Compound; Symmetry; System; experiment; Theory; Remark; Result
monoclinic Ni2Pd4AgAu3 (001); C2/m, No. 12; -; -; PET-MAD; -; machine learning force field (MLFF) energy of nondissociative H2O adsorption at MLFF-relaxed geometries -0.43 eV
triclinic Sr13YCu27PdO28; P1, No. 1; -; -; B3LYP; -; volume per atom 16 Å³/atom
rhombohedral Co12Zn3InN3; R3m, No. 160; -; -; DFT (r2SCAN); -; "shear elastic modulus 91 GPa; Young modulus 235 GPa"
tetragonal Ga4BN5; P-4m2, No. 115; -; -; DFT (r2SCAN); -; volume per atom 12 Å³/atom
rhombohedral SrBiAlTiO6 (01-15); R3, No. 146; -; -; DFT (r2SCAN); -; surface energy σ 1.2 J/m^2
orthorhombic AgNO3 (silver nitrate); Pbca, No. 61; -; formation enthalpy = -124.4 kJ/mol (298 K); r2SCAN+rVV10; -; formation enthalpy -0.3 eV per atom
cubic Ca2U2O7; Fd-3m, No. 227; -; -; hybrid DFT (HSE06); -; calculated minimum direct band gap 3.01 eV
monoclinic Ga8SbBr8Cl7; P2, No. 3; -; -; evGW0; -; calculated VBM–CBM gap 2.6 eV
rhombohedral C53O (0001); R3m, No. 160; -; -; DFT (r2SCAN); may be polar; surface energy σ 4.8 J/m^2
rhombohedral PtCu2Be8Zn; R3m, No. 160; -; -; DFT (r2SCAN); -; net magnetic moment μ 0.0 μB/atom
ScMo3; P3m1; (11-22) surface; -; DFT (r2SCAN); -; surface energy σ 2.4 J/m^2
trigonal Ba2Pt; P-3m1, No. 164; -; -; r2SCAN+rVV10; -; bulk elastic modulus 16 GPa